Crystal	Space group	System	Method	Remark	Result
orthorhombic O4 Si1 Ti1	Cmmm	(001) in-plane biaxial strain of +2%, no out-of-plane cell relaxation	r2SCAN	-	strain-induced change in total energy 11.32 meV/atom; half-trace of the in-plane stress tensor (compression negative) 10.05 GPa
orthorhombic Al1 Cs1 Se1 Te1	Fmmm	uniaxial [010] strain of +3%, laterally clamped	PBE	-	strain-induced change in total energy 1.896 meV/atom; uniaxial stress (tension positive) 0.569 GPa
WMoGeSi3	Pm	-1% biaxial strain in the (001) plane	PET-MAD-S 1.6 (machine-learned potential)	-	strain-induced change in total energy 3.782 meV/atom; half-trace of the in-plane stress tensor (compression negative) -4.479 GPa
trigonal Cd1 Te4 Zn3	P3m1	+0.5% axial strain in the [0001] direction	PBE	-	strain-induced change in total energy 0.152 meV/atom; uniaxial stress (tension positive) 0.362 GPa
Ga1 N1	-	+1.5% (0001) biaxial strain	PBE	-	strain-induced change in total energy 6.227 meV/atom; half-trace of the in-plane stress tensor (compression negative) 5.630 GPa
tetragonal Al1 O6 Pb2 Ta1	P4/mmm	-1% (001) biaxial strain	PET-OMAD-S+D3(BJ) (machine-learned potential)	-	strain-induced change in total energy 3.030 meV/atom; half-trace of the in-plane stress tensor (compression negative) -4.133 GPa
orthorhombic O5 Ta2	Pmm2	(001) in-plane biaxial strain of +2%, no out-of-plane cell relaxation	PET-MAD-S 1.6 (machine-learned potential)	-	strain-induced change in total energy 13.40 meV/atom; half-trace of the in-plane stress tensor (compression negative) 8.713 GPa
monoclinic Se	P2₁/c	-1% (001) biaxial strain	MACE-MPA-0+D3(BJ) (machine-learned potential)	-	strain-induced change in total energy 0.363 meV/atom; half-trace of the in-plane stress tensor (compression negative) -0.189 GPa
ZrSn3S8	C2/m	+1% uniaxial strain along [010]	PBE+D3(BJ)	-	strain-induced change in total energy 0.809 meV/atom; uniaxial stress (tension positive) 1.171 GPa
Ga2TeSe	Fmmm	-1% biaxial strain in the (001) plane	PET-OMAD-S (machine-learned potential)	-	strain-induced change in total energy 1.297 meV/atom; half-trace of the in-plane stress tensor (compression negative) -0.856 GPa
rhombohedral S1 Te2 Zr3	R32	(0001) in-plane biaxial strain of +1.6%, no out-of-plane cell relaxation	BLYP	-	strain-induced change in total energy 6.597 meV/atom; half-trace of the in-plane stress tensor (compression negative) 2.701 GPa
Sc2Hf5ZrN2	Amm2	-1.5% biaxial strain in the (100) plane	PET-OMat-S (machine-learned potential)	-	strain-induced change in total energy 5.781 meV/atom; half-trace of the in-plane stress tensor (compression negative) -3.425 GPa
trigonal Al3 As1 P2	P3m1	+0.75% axial strain in the [0001] direction	LDA	-	strain-induced change in total energy 0.536 meV/atom; uniaxial stress (tension positive) 1.104 GPa
monoclinic Cd1 S4 Zn3	Pm	-0.8% (100) biaxial strain	PBEsol	-	strain-induced change in total energy 1.299 meV/atom; half-trace of the in-plane stress tensor (compression negative) -1.093 GPa
Ge5STe4	Cm	+2.4% biaxial strain in the (001) plane	PET-OMAD-S (machine-learned potential)	-	strain-induced change in total energy 5.024 meV/atom; half-trace of the in-plane stress tensor (compression negative) 1.322 GPa
Pt	-	+0.8% (001) biaxial strain	MEAM (force field)	-	strain-induced change in total energy 1.441 meV/atom; half-trace of the in-plane stress tensor (compression negative) 1.877 GPa
monoclinic Hf3 Se8 Zr1	C2/m	-2% (100) biaxial strain	PBE+D3(BJ)	-	strain-induced change in total energy 8.540 meV/atom; half-trace of the in-plane stress tensor (compression negative) -2.715 GPa
orthorhombic Hf1 O4 Ti1	Pmn2₁	+3% axial strain in the [010] direction	PBEsol	-	strain-induced change in total energy 3.306 meV/atom; uniaxial stress (tension positive) 2.032 GPa
ε-Cu3Sn	Pmmn	-2.4% biaxial strain in the (001) plane	SevenNet-l3i5 (machine-learned potential)	-	strain-induced change in total energy 5.268 meV/atom; half-trace of the in-plane stress tensor (compression negative) -2.475 GPa
trigonal La1 O3 Y1	P3m1	+2% axial strain in the [0001] direction	MACE-MPA-0 (machine-learned potential)	-	strain-induced change in total energy 1.859 meV/atom; uniaxial stress (tension positive) 1.993 GPa
monoclinic Ge1 O6 Si2	C2	+1.2% (001) biaxial strain	rigid-ion Morse (force field)	-	strain-induced change in total energy 0.908 meV/atom; half-trace of the in-plane stress tensor (compression negative) 0.890 GPa
wurtzite AlSb	-	+1.6% (0001) biaxial strain	r2SCAN	-	strain-induced change in total energy 5.880 meV/atom; half-trace of the in-plane stress tensor (compression negative) 1.950 GPa
LiAgCl2	R-3m	-3% uniaxial strain along [0001]	PET-MAD-S 1.6 (machine-learned potential)	-	strain-induced change in total energy 2.188 meV/atom; uniaxial stress (tension positive) -1.194 GPa
hexagonal Ag1 Al2 Cu1	P6̄m2	-1% (0001) biaxial strain	PBE	doubtful	strain-induced change in total energy 1.927 meV/atom